Computed values

| compound | symmetry | system | method | remark | result |
|---|---|---|---|---|---|
| Ga2AlPTe3 | Cm, #8 | - | r2SCAN meta-GGA | - | average distance between Ga and its 4 nearest neighbours 2.576 Å |
| Fr2BaSrF6 | Fm-3m, #225 | - | DFT (PBEsol) | - | calculated VBM–CBM gap 5.4 eV |
| Hf5TiMo2Ga4 | Cm, #8 | - | r2SCAN meta-GGA | - | calculated VBM–CBM gap 0.0 eV |
| Na2Ge2O5 | C2/m, #12 | - | MACE-MPA-0 (machine-learned potential) | - | isotropic shear modulus μ (Hill approximation) 21.41 GPa; isotropic Young's modulus in the Voigt–Reuss–Hill (VRH) scheme 57.79 GPa; Hill-averaged Poisson ratio 0.349; polycrystalline longitudinal elastic wave velocity v_l 5.030 km/s; polycrystalline transverse sound velocity 2.419 km/s; Debye temperature Θ_D from the average sound velocity 338.6 K |
| MnHgCl2 | C2/m, #12 | +2.4% biaxial strain in the (010) plane, other dimensions held | HSE06 hybrid DFT | doubtful: it relaxed to a cell whose proportions differ from the given one's by over 8% | calculated VBM–CBM gap 2.7 eV |
| Sr2Pt2Si3Ge3 | C2, #5 | - | AM05 | - | volume per atom 19 Å^3/atom |
| Li6BiSb | P4/mmm | - | DFT (PBEsol) | - | highest Gamma-point phonon wavenumber of the calculated cell 384.2 1/cm; Li3Sb–Li3Bi mixing energy (Fm-3m endmembers as reference) 1.474 meV atom⁻¹ |
| ScSnTe | P4/nmm | -0.5% biaxial strain in the (001) plane | DFT (PBEsol) | - | lattice parameter along the a axis 4.032 Å; lattice parameter c 8.870 Å; mass density 6.710 g/cm³; mean distance to the closest neighbouring atom 2.940 Å; minimum first-shell coordination distance d_min of Te 2.985 Å; longest Te–X distance (X = first-shell neighbor) 3.078 Å |
| TaMo2N | C2/m, #12 | on the lattice of TaV2N | HSE06 hybrid DFT | - | lowest ω_opt(Γ) (< 0 if imaginary) 165.4 1/cm |
| RhClBr2 | C2/m, #12 | - | r2SCAN+D3(BJ) | - | calculated VBM–CBM gap 1.5 eV |
| Fe6ZnGe | P4/mmm | - | r2SCAN+rVV10 | - | magnetization M 1.8 μB/atom |
| CsRbZnTe | I-4m2, #119 | - | r2SCAN meta-GGA | doubtful: two programs disagree under PBEsol | lattice parameter c 8.811 Å |